{"formula": "monoclinic Pb₃Mg₂S₅", "sg": "No. 12", "case": "Bi_Pb center (site 1 of 2), site fraction 1/12", "xc": "TPSSh", "remark": "doubtful", "calculated widest DOS gap near the Fermi level E_F [eV]": 0.579, "total spin moment per cell [μB]": 0.000, "largest atomic spin magnetic moment [μB]": 0.000}
{"formula": "titanite-type CaGe₂O₅", "sg": "No. 15", "case": "Mg_Ge center (4-fold site), Mg doping level: 12.5%", "xc": "HSEsol", "calculated electronic gap between occupied and empty levels [eV]": 2.267, "total spin moment per cell [μB]": 2, "largest atomic spin magnetic moment [μB]": 0.552}
{"formula": "rhombohedral ordered Rb₀.₂₅K₀.₇₅InSbH", "sg": "No. 160", "xc": "r2SCAN", "energy of mixing ΔE_mix (reference states: KInSbH and RbInSbH, both in space group R3m) [meV atom⁻¹]": 0.370}
{"formula": "(101̄0)-oriented hexagonal AlTi₂ surface", "sg": "No. 189", "case": "4.3 Å thick film", "xc": "LDA", "remark": "doubtful: it includes the strain energy of another functional's geometry", "E_surf [J/m^2]": 2.0}
{"formula": "MnFe2ZnN", "sg": "P4/mmm", "case": "Co substituting for Fe, 1 in 12", "xc": "PBEsol", "substitution energy [eV]": 0.0}
{"formula": "(112̄0)-oriented rhombohedral CuNi₂Co surface", "sg": "No. 166", "case": "6.2 Å thick film", "xc": "r2SCAN+rVV10", "E_surf [J/m^2]": 2.7}
{"formula": "(010)-oriented monoclinic Al₃Cu₂Sr₄ surface", "sg": "No. 12", "case": "6.0 Å thick film", "xc": "HSE06", "density of states within about 0.2 eV of the Fermi energy [states/eV per atom]": 0.571}
{"formula": "rhombohedral In₂MnGeO₆", "sg": "No. 146", "case": "neutral In_Mn center, 40 atoms/cell", "xc": "HSE06", "remark": "doubtful: the moment doesn't fit the electron count, so bands are partly filled on this k-mesh", "calculated widest DOS gap near the Fermi level E_F [eV]": 1.389, "calculated electronic gap between occupied and empty levels [eV]": 0.000, "total spin moment per cell [μB]": 15, "largest atomic spin magnetic moment [μB]": 4.328}